First-principles data

When Hf5Si3 in I4/mcm is calculated with GGA-PBEsol, the E_form is -0.8 eV per atom. In experiments on Hf5Si3 (P63/mcm), the formation enthalpy is -559 kJ/mol (298 K).
We ran r²SCAN on W2Mn in I4/mmm and found that its E_form is 0.2 eV per atom.
We ran r2SCAN+U on Ca5Mg4V6O24 in I4122 and found that its E_form is -3.0 eV per atom.
We ran revTPSS on HfZrAu6 in Pmm2 and found that its E_form is -0.5 eV per atom.
We ran HSE on LaLuO3 in Pnma and found that its E_form is -3.6 eV per atom.
When CsKHgGe in Ama2 is calculated with r2SCAN+rVV10, the E_form is -0.2 eV per atom.
When Ca3Pr3Th2Zn4 in P4/mmm is calculated with r²SCAN, the E_form is -0.1 eV per atom.
When Th2CdP2O2 in P-4m2 is calculated with r²SCAN, the E_form is -2.4 eV per atom.